Computed values

the reaction MoO(OH)Br2* + H* → MoOBr2* + H2O* on Mo(110)
functional: optB88-vdW//rev-vdW-DF2
remark: the same calculation in rev-vdW-DF2 missed its lab check; only an estimate, as no saddle converged; further bonds break past the saddle; the top lies below the separated reactants or products
activation energy E<sub>a</sub> (reference: reactants adsorbed separately): 1.33 eV

surface step TiF4* + SiI3* → TiF3* + SiFI3* on the silicon-terminated (111) face of C54 TiSi2
functional: RPBE//rev-vdW-DF2
remark: DFT didn't follow the whole path; further bonds break past the saddle
activation energy E<sub>a</sub> (reference: reactants adsorbed separately): 1.56 eV

Si<sub>2</sub>H<sub>6</sub>* + F* → SiH<sub>3</sub>SiH<sub>2</sub>* + HF* on the Si-terminated IrSi(011) surface (b < a < c)
functional: RPBE//rev-vdW-DF2
remark: the path may rise further; only an estimate, as no saddle converged
activation energy E<sub>a</sub> (reference: reactants adsorbed separately): 0.39 eV

the reaction dmpd* + O* → CH3C(CH)CHC(CH2)CH3* + OH* on Ru(10-15), dmpd: 2,4-dimethylpentadienyl
functional: rev-vdW-DF2
remark: this method missed its lab check
activation energy E<sub>a</sub> (reference: reactants adsorbed separately): 1.91 eV

CH<sub>3</sub>C(O)NCH<sub>2</sub>* + O* -> CH<sub>3</sub>C(O)NCH* + OH* on Cu (111)
functional: r2SCAN+rVV10//rev-vdW-DF2
remark: the same calculation in rev-vdW-DF2 missed its lab check
activation energy E<sub>a</sub> (reference: reactants adsorbed separately): 1.10 eV

AlI<sub>2</sub>* + NiCl<sub>2</sub>* → AlClI<sub>2</sub>* + NiCl* on NiAl(110) (Al/Ni termination)
functional: optB88-vdW//rev-vdW-DF2
remark: the same calculation in rev-vdW-DF2 missed its lab check; further bonds break past the saddle
activation energy E<sub>a</sub> (reference: reactants adsorbed separately): 0.27 eV

elementary step cyclo[CCH(O)CHCH<sub>2</sub>CHCH]* + O* -> cyclo[CCH(O)CHCHCHCH]* + OH* on the Ir(211) surface
functional: rev-vdW-DF2
remark: this method missed its lab check
activation energy E<sub>a</sub> (reference: reactants adsorbed separately): 1.35 eV

CH<sub>3</sub>* + O* -> CH<sub>2</sub>* + OH* on Rh (211)
functional: optB88-vdW//rev-vdW-DF2
remark: the same calculation in rev-vdW-DF2 missed its lab check
activation energy E<sub>a</sub> (reference: reactants adsorbed separately): 1.23 eV